Calculated properties

Crystal	Space group	Case	Functional	Remark	Binding energy to the dislocation in charge state -1 (positive = attractive) [eV]
cubic GaAs	F-43m	substitutional Be on the Ga site at a perfect screw dislocation, Burgers vector 1/2⟨110⟩, line along ⟨110⟩, core structure: glide set, reconstructed with a double period, one defect per 16.0 Å of line	r2SCAN meta-GGA	this method missed its lab check in Si	0.08